Within DFT-HSE06, a nearest-neighbor Te<sub>Si</sub>–B<sub>Si</sub> pair in Si (charge 0, spin 1/2, about Cs symmetry, nucleus: Si with 3 Si at 2.34 Å and 1 Te at 2.64 Å, 4.21 Å from the atom with the most spin) (remark: the cell is far too small for this state; sensitive to the k-mesh; the isotropic part lacks core polarization) is found to have a weakest principal silicon-29 hyperfine coupling of 1.42 MHz, a ²⁹Si A-tensor principal component of second-largest magnitude of 1.42 MHz and a largest-magnitude principal component of A(²⁹Si) of -19.3 MHz.
Within DFT-HSE06, the Pt<sub>Si</sub> defect in β-SiC (3C polytype, charge +1, spin 1/2, about C1 symmetry, nucleus: Si with 4 C at 1.86 to 1.88 Å, 3.12 Å from the atom with the most spin) (remark: the isotropic part lacks core polarization) is found to have a weakest principal silicon-29 hyperfine coupling of 12.2 MHz, a ²⁹Si A-tensor principal component of second-largest magnitude of 12.8 MHz and a largest-magnitude principal component of A(²⁹Si) of 13.7 MHz.